Simulation summary

r2SCAN gives the (0001) surface plane of Y<sub>4</sub>Ir<sub>2</sub>Pd (space group R-3m) (t<sub>film</sub> = 15.6 Å) an average nearest-neighbor distance ⟨d<sub>NN</sub>⟩ of 2.913 angstrom, a vertical distance between the film's topmost and bottommost nuclei of 13.84 angstrom and a shortest interatomic distance of 2.896 angstrom.

PBEsol predicts that a (110) film of YPtPdIn (about 12 Å thick, with Cd for the outermost In) has an average nearest-neighbor distance ⟨d<sub>NN</sub>⟩ of 2.816 angstrom, a thickness t measured between outermost atomic centres of 9.601 angstrom and a d<sub>NN</sub> between a substituted site and the rest of the film of 2.848 angstrom.

r2SCAN predicts that the (001) surface plane of RhPt<sub>2</sub>Bi<sub>4</sub> (space group C2/m) (t<sub>film</sub> = 18.2 Å) has an average nearest-neighbor distance ⟨d<sub>NN</sub>⟩ of 2.722 angstrom, a vertical distance between the film's topmost and bottommost nuclei of 17.50 angstrom and a shortest interatomic distance of 2.653 angstrom.

r2SCAN predicts that the (100) surface of RhCoP (space group P4/nmm) (14.0 Å film) has an average nearest-neighbor distance ⟨d<sub>NN</sub>⟩ of 2.213 angstrom, a vertical distance between the film's topmost and bottommost nuclei of 12.29 angstrom and a shortest interatomic distance of 2.167 angstrom.

r2SCAN gives the (10-10) surface plane of PtPd<sub>2</sub>Au (space group R-3m) (t<sub>film</sub> = 8.0 Å) an average nearest-neighbor distance ⟨d<sub>NN</sub>⟩ of 2.717 angstrom, a vertical distance between the film's topmost and bottommost nuclei of 7.347 angstrom and a shortest interatomic distance of 2.626 angstrom.

r2SCAN predicts that the (010) surface plane of NbRh (space group P2<sub>1</sub>/m) (t<sub>film</sub> = 9.1 Å) has an average nearest-neighbor distance ⟨d<sub>NN</sub>⟩ of 2.616 angstrom, a vertical distance between the film's topmost and bottommost nuclei of 6.811 angstrom and a shortest interatomic distance of 2.614 angstrom.

r2SCAN gives the (100) surface plane of K<sub>2</sub>PtSb<sub>2</sub> (space group Cmcm) (t<sub>film</sub> = 6.9 Å) an average nearest-neighbor distance ⟨d<sub>NN</sub>⟩ of 2.935 angstrom, a vertical distance between the film's topmost and bottommost nuclei of 4.930 angstrom and a shortest interatomic distance of 2.643 angstrom.

r2SCAN predicts that the (0001) surface plane of Co<sub>2</sub>AuSn<sub>4</sub> (space group R-3m) (t<sub>film</sub> = 9.0 Å) has an average nearest-neighbor distance ⟨d<sub>NN</sub>⟩ of 2.599 angstrom, a vertical distance between the film's topmost and bottommost nuclei of 7.149 angstrom and a shortest interatomic distance of 2.573 angstrom.

HSE06 gives the (001) surface plane of AuCuSeS<sub>3</sub> (space group P2<sub>1</sub>/m) (t<sub>film</sub> = 15.3 Å) an average nearest-neighbor distance ⟨d<sub>NN</sub>⟩ of 2.215 angstrom, a vertical distance between the film's topmost and bottommost nuclei of 13.27 angstrom and a shortest interatomic distance of 2.059 angstrom.

r2SCAN gives the (10-11) surface plane of YNi<sub>6</sub>Ge<sub>6</sub> (space group P6/mmm) (t<sub>film</sub> = 11.5 Å) an average nearest-neighbor distance ⟨d<sub>NN</sub>⟩ of 2.438 angstrom, a vertical distance between the film's topmost and bottommost nuclei of 10.47 angstrom and a shortest interatomic distance of 2.311 angstrom.

r2SCAN gives the (110) surface plane of Sc<sub>5</sub>Pt<sub>4</sub>Ga (space group P4/mmm) (t<sub>film</sub> = 9.3 Å) an average nearest-neighbor distance ⟨d<sub>NN</sub>⟩ of 2.739 angstrom, a vertical distance between the film's topmost and bottommost nuclei of 7.513 angstrom and a shortest interatomic distance of 2.630 angstrom.

r2SCAN predicts that the (11-20) surface plane of Ta<sub>2</sub>NbWC<sub>2</sub> (space group P3m1) (t<sub>film</sub> = 6.2 Å) has an average nearest-neighbor distance ⟨d<sub>NN</sub>⟩ of 2.101 angstrom, a vertical distance between the film's topmost and bottommost nuclei of 4.680 angstrom and a shortest interatomic distance of 2.038 angstrom.

PBEsol gives the (100) surface of FeNi5Ga2 (space group I4/mmm) (9.2 Å film) an average nearest-neighbor distance ⟨d<sub>NN</sub>⟩ of 2.397 angstrom, a vertical distance between the film's topmost and bottommost nuclei of 8.007 angstrom and a shortest interatomic distance of 2.336 angstrom.

r2SCAN predicts that the (110) surface plane of Pd<sub>4</sub>Cu<sub>5</sub> (space group I4/mmm) (t<sub>film</sub> = 11.3 Å) has an average nearest-neighbor distance ⟨d<sub>NN</sub>⟩ of 2.590 angstrom, a vertical distance between the film's topmost and bottommost nuclei of 9.677 angstrom and a shortest interatomic distance of 2.569 angstrom.

PBEsol gives the (100) surface plane of CoNi<sub>4</sub> (space group C2/m) (t<sub>film</sub> = 10.6 Å) an average nearest-neighbor distance ⟨d<sub>NN</sub>⟩ of 2.402 angstrom, a vertical distance between the film's topmost and bottommost nuclei of 9.678 angstrom and a shortest interatomic distance of 2.370 angstrom.

r2SCAN gives the (001) surface plane of GdFeO3-type bismuth manganite (t<sub>film</sub> = 10.8 Å) an average nearest-neighbor distance ⟨d<sub>NN</sub>⟩ of 1.984 angstrom, a vertical distance between the film's topmost and bottommost nuclei of 9.813 angstrom and a shortest interatomic distance of 1.858 angstrom.